Calculated properties

DFT-r2SCAN gives tetragonal HfAc2N2S2 (#139) (ε_[001] = +1.5%, uniaxial) a computed minimum direct band gap of 1.419 eV. DFT-PBEsol predicts that orthorhombic FeLaMg2Ba (#74) (C2/m configuration) has a mean atomic volume of 27 Å³/atom. PET-OMat-S (machine-learned potential) gives tetragonal V2TiN (#129) (remark: without LO-TO splitting) a top zone-centre optical mode of 611 cm^-1. DFT-PBEsol predicts that HfTiGe2O8 (I-4) (-1.6% biaxial strain in the (001) plane) has a strong optical absorption onset E_onset at 10 μm⁻¹ of 2.937 eV, a R(589 nm) of 18.84 %, a n at 589 nm of 2.534, an extinction coefficient κ (λ = 589 nm) of 0.000, a n at 193 nm of 2.298 and an extinction coefficient κ (λ = 193 nm) of 1.270. DFT-r2SCAN gives orthorhombic HgCu2SiS2Se2 (#42) a bulk modulus of 71 GPa. DFT-PBEsol predicts that FeRhNi4 (Amm2) (+2% biaxial strain in the (001) plane) has a unit-cell parameter a of 4.154 Å, a b lattice parameter of 7.697 Å, a cell length c of 4.286 Å, a calculated density of 9.536 g/cm3, a mean NN distance of 2.474 Å and a min. Fe–1NN distance of 2.472 Å. DFT-PBEsol gives monoclinic NbZrSr2O6 (#12) (remark: without LO-TO splitting) a top zone-centre optical mode of 764 cm^-1. DFT-r2SCAN predicts that monoclinic ordered Ta0.5Nb0.5W2 (#12) has an E_f of -0.1 eV per atom.